Computed values

When the (100) surface of Mg2CdZnO4 (space group I-42m) (4.7 Å film) is calculated with r2SCAN meta-GGA, the surface formation energy is 2.47 J/m².
When FeRhCu₂ (space group I-4m2) is calculated with GGA-PBEsol, the compression modulus is 196 GPa.
When a neutral Mn vacancy defect (14-fold site) in Mn₆BGe₂ (space group P-62m) (simulation box of 27 atoms) is calculated with r2SCAN meta-GGA, the largest atomic shift in the host crystal is 0.090 Å.
When the (10-10) surface of TiNb2C (space group P63/mmc) (13.3 Å film) is calculated with r²SCAN+SOC (remark: doubtful: it includes the strain energy of another functional's geometry), the surface formation energy is 2.64 J/m².
We ran DFT-LDA on As at the Se position in YSeF (yttrium fluoroselenide) (space group P6₃/mmc) (on 1 of 8 sublattice sites) (remark: doubtful) and found that its net spin magnetisation per cell is 0.098 μ_B and its maximum local spin moment is 0.059 μ_B.
We ran r2SCAN meta-GGA on Sn at the Bi position (site 1 of 3) in Bi₄Se₃O₄ (space group Amm2) (dopant: Sn, 8.33%) and found that its length of lattice vector a is 8.361 Å, its lattice parameter b is 3.845 Å, its c lattice constant is 13.86 Å, its doped-site bond distance d_avg, averaged over the 4 nearest neighbours is 2.302 Å and its volume change per atom is 2.112 %.
We ran GGA-PBEsol on a (11-20)-oriented surface of Ir₃Co₄ (space group R-3m) (6.6 Å thick film) and found that its maximum local spin moment is 1.889 μ_B.
We ran HSEsol on a neutral Hg vacancy in MgSn2HgTe4 (space group P2/m) (32-atom cell) and found that its near-Fermi-level density of states (DOS, window half-width ≈ 0.4 eV) is 0.228 states/eV per atom.
We ran SevenNet-l3i5 (machine-learned potential) on ordered Mg₀.₇₅Zn₀.₂₅O (space group P4/nmm) and found that its V/N is 9.8 Å3/atom.
We ran HSE06 hybrid DFT on a (100)-oriented surface of Cs₂PbCl₂At₂ (space group I4/mmm) (5.7 Å thick film) and found that its mean distance to the closest neighbouring atom is 3.102 Å, its extent of the slab's atomic coordinates along the surface normal is 3.331 Å and its shortest interatomic contact is 2.671 Å.
We ran r2SCAN meta-GGA on a (11-20)-oriented surface of BaBePH (space group P3m1) (17.9 Å thick film) and found that its surface formation energy is 0.57 J/m².
When a neutral Sb vacancy defect (4-fold site) in Sr₂Ni₄SnSb₃ (space group P-4m2) (simulation box of 30 atoms) is calculated with DFT-LDA, the near-Fermi-level density of states (DOS, window half-width ≈ 0.4 eV) is 0.665 states/eV per atom.
When the (100) surface of Cd3Zn2SeTe4 (space group Imm2) (8.8 Å film) is calculated with HSE06 hybrid DFT, the ionization energy is 5.75 eV.
We ran r²SCAN+rVV10 on W₂Si₁₀C₁₁N (space group P1) and found that its near-Fermi-level density of states (DOS, window half-width ≈ 0.4 eV) is 0.395 states/eV per atom.
When ZnSnAsSb (space group Cc) is calculated with GGA-PBEsol, the arithmetic mean of the Voigt and Reuss shear moduli is 27.19 GPa, the modulus of elasticity (Hill average) is 69.78 GPa, the VRH Poisson's ratio is 0.283, the polycrystalline P-wave velocity is 3.981 km s⁻¹, the polycrystalline transverse sound velocity is 2.190 km s⁻¹ and the elastic Debye temperature θD is 239.7 K.
When Sb₂Ga₂SSe₅ (space group Cm) is calculated with r²SCAN+D3(BJ), the ΔEf is -0.42 eV per atom.